Computed values

With B2GP-PLYP-D3(BJ)//ωB97X-D3(BJ), we obtain for free-electron attachment to gas-phase B(CF$_{3}$) producing the atomic boron anion and neutral CF$_{3}$ (remark: not checked against measurements) a thermochemical threshold energy at 0 K of 3.00 eV.

Calculations on the gas-phase dissociative ionization e⁻ + ZnMe(OSiMe3) → Zn(OSiMe3) + CH3⁺ + 2 e⁻ with ωB97M-V//ωB97X-D3(BJ) (remark: not checked against measurements) yield a thermochemical threshold energy at 0 K of 13.04 eV.